Computed values

We ran r2SCAN+rVV10 on the (0001) facet of heazlewoodite (Ni$_{3}$S$_{2}$) (9.3 Å film) (remark: doubtful: it includes the strain energy of another functional's geometry) and found that its surface energy σ is 1.7 J m⁻².
We ran r²SCAN on the (010) surface of Rb3LuF6 (space group C2/m) (13.1 Å film) and found that its surface energy σ is 0.3 J m⁻².
We ran r²SCAN on CrBr$_{2}$ (001) (space group No. 136) (5.6 Å film) and found that its surface energy σ is 0.5 J m⁻².
When the (010) surface of WMo2Ge6 (space group Immm) (12.3 Å film) is calculated with optB88-vdW (remark: doubtful: it includes the strain energy of another functional's geometry), the surface energy σ is 1.3 J m⁻².
We ran LDA on Zr$_{2}$S$_{3}$ (11$\bar{2}$0) (space group No. 148) (9.2 Å film) (remark: doubtful: it includes the strain energy of another functional's geometry) and found that its surface energy σ is 1.0 J m⁻².
When Ti$_{2}$ZnAl$_{3}$ (100) (space group No. 65) (3.8 Å film) is calculated with vdW-DF3-opt1 (remark: doubtful: it includes the strain energy of another functional's geometry), the surface energy σ is 2.0 J m⁻².
When SnSi$_{3}$C$_{2}$Ge$_{2}$ (110) (space group No. 42) (7.4 Å film) is calculated with r²SCAN, the surface energy σ is 1.0 J m⁻².
We ran PBEsol on Zr$_{4}$FeCu$_{3}$ (110) (space group No. 123) (9.0 Å film) and found that its surface energy σ is 1.7 J m⁻².
When Pd$_{2}$AuZn (110) (space group No. 225) (11.0 Å film) is calculated with r2SCAN+SOC, the surface energy σ is 1.3 J m⁻².
We ran PET-OMat-S (machine-learned potential) on the (10-11) surface of GeSb2Te4 (space group R-3m) (11.0 Å film) and found that its surface energy σ is 0.2 J m⁻².
When the (10-10) surface of ZnCN2 (space group R-3m) (9.3 Å film) is calculated with HSE06, the surface energy σ is 0.8 J m⁻².
When SrAu$_{2}$Sn$_{2}$ (100) (space group No. 11) (9.5 Å film) is calculated with rev-vdW-DF2 (remark: doubtful: it includes the strain energy of another functional's geometry), the surface energy σ is 0.7 J m⁻².
We ran LDA on CaNiGe (100) (space group No. 129) (10.3 Å film) (remark: doubtful: it includes the strain energy of another functional's geometry) and found that its surface energy σ is 1.1 J m⁻².
We ran MACE-MPA-0 (machine-learned potential) on the (001) surface of ScNiP (space group Pnma) (14.0 Å film) and found that its surface energy σ is 1.8 J m⁻².
We ran AM05 on Ca$_{2}$PbSnO$_{6}$ (010) (space group No. 14) (11.6 Å film) (remark: doubtful: it includes the strain energy of another functional's geometry) and found that its surface energy σ is 1.1 J m⁻².
When pyrite-type PtO$_{2}$ (110) (10.4 Å film) is calculated with PBEsol, the surface energy σ is 1.8 J m⁻².
When Pd$_{4}$Al (001) (space group No. 198) (6.6 Å film) is calculated with HSE06 (remark: doubtful: it includes the strain energy of another functional's geometry), the surface energy σ is 1.5 J m⁻².
We ran r2SCAN+SOC on LuPtSn (10$\bar{1}$0) (space group No. 189) (12.8 Å film) (remark: doubtful: it includes the strain energy of another functional's geometry) and found that its surface energy σ is 1.4 J m⁻².
When the (101) surface of Zr5Ag (space group P4/mmm) (12.2 Å film) is calculated with r²SCAN, the surface energy σ is 1.8 J m⁻².
When UNi$_{2}$In (110) (space group No. 225) (6.8 Å film) is calculated with LDA, the surface energy σ is 1.6 J m⁻².
We ran HSE06 on the (100) surface of SrAg2Zn2 (space group P4/nmm) (6.7 Å film) (remark: doubtful: it includes the strain energy of another functional's geometry) and found that its surface energy σ is 0.7 J m⁻².
We ran PET-OMat-S (machine-learned potential) on the (110) surface of TiV5 (space group C2/m) (7.3 Å film) and found that its surface energy σ is 2.3 J m⁻².
When pyrite-type ZnO$_{2}$ (001) (7.3 Å film) is calculated with WC, the surface energy σ is 0.9 J m⁻².
We ran r²SCAN on PbFCl-type HoSF (100) (5.6 Å film) (remark: doubtful: the cell isn't fully relaxed) and found that its surface energy σ is 0.2 J m⁻².